First-principles data

Task: estimate the PBEsol result for AlRh<sub>2</sub>Li in No. 225 (lattice fixed to that of MnRh<sub>2</sub>Al).
Answer: near-Fermi-level density of states (DOS, window half-width ≈ 0.2 eV) 0.752 states/eV per atom and ⟨v<sub>F</sub>⟩ 5.176 10⁵ m/s

Task: estimate the vdW-DF result for AuIr<sub>4</sub>Lu in No. 216 (lattice fixed to that of LuNi<sub>4</sub>Au).
Answer: near-Fermi-level density of states (DOS, window half-width ≈ 0.2 eV) 0.851 states/eV per atom

Task: estimate the rSCAN result for A15 niobium stannide ([111] axis strained uniaxially by -1%).
Answer: near-Fermi-level density of states (DOS, window half-width ≈ 0.2 eV) 1.378 states/eV per atom

Q: What does vdW-DF3-opt1 give for Al<sub>2</sub>Ta<sub>4</sub>CN in No. 164?
A: The near-Fermi-level density of states (DOS, window half-width ≈ 0.2 eV) is 0.269 states/eV per atom.

Q: What does WC give for VGaFe<sub>2</sub> in No. 225 ((001) biaxial strain, ε<sub>∥</sub> = -2.25%, ε<sub>⊥</sub> = 0)?
A: The near-Fermi-level density of states (DOS, window half-width ≈ 0.2 eV) is 0.141 states/eV per atom.

Q: What does r²SCAN give for CrMo<sub>2</sub>VO<sub>6</sub> in No. 146 (external pressure of 8 GPa)?
A: The near-Fermi-level density of states (DOS, window half-width ≈ 0.2 eV) is 0.422 states/eV per atom.

Task: estimate the HSE06 result for RhMg<sub>2</sub>Sr in No. 160.
Answer: near-Fermi-level density of states (DOS, window half-width ≈ 0.2 eV) 0.377 states/eV per atom and ⟨v<sub>F</sub>⟩ 6.728 10⁵ m/s

Task: estimate the PBEsol result for NbTiLa<sub>2</sub>Ge<sub>2</sub> in No. 115 (under biaxial strain of +2% in the (001) plane).
Answer: near-Fermi-level density of states (DOS, window half-width ≈ 0.2 eV) 1.042 states/eV per atom, strain energy 5.597 meV atom⁻¹ and average of the two in-plane principal stresses (tension taken as positive) 1.967 GPa

Task: estimate the r²SCAN result for Sc2RuSn in P4/mmm.
Answer: near-Fermi-level density of states (DOS, window half-width ≈ 0.2 eV) 0.319 states/eV per atom, ⟨v<sub>F</sub>⟩ 5.093 10⁵ m/s, intraband plasma frequency ω<sub>p</sub> (isotropic average) 4.001 eV, free-carrier plasma energy in the ab plane 3.847 eV, ħω_p,c 4.293 eV and orientationally averaged ρλ figure of merit 21.90 10⁻¹⁶ Ω m²

Q: What does r²SCAN give for W<sub>3</sub>TiN<sub>4</sub> in No. 187?
A: The near-Fermi-level density of states (DOS, window half-width ≈ 0.2 eV) is 0.364 states/eV per atom.

Q: What does HSE06 give for Ga<sub>2</sub>ZnNiLa in No. 119?
A: The near-Fermi-level density of states (DOS, window half-width ≈ 0.2 eV) is 0.564 states/eV per atom.

Q: What does HSE06 give for Pb<sub>2</sub>RuBaO<sub>6</sub> in No. 148 (lattice fixed to that of CaRuPb<sub>2</sub>O<sub>6</sub>)?
A: The near-Fermi-level density of states (DOS, window half-width ≈ 0.2 eV) is 0.180 states/eV per atom, the degree of spin polarisation around E<sub>F</sub> is 100 % and the max. atomic spin moment m<sub>s</sub> is 1.498 Bohr magnetons.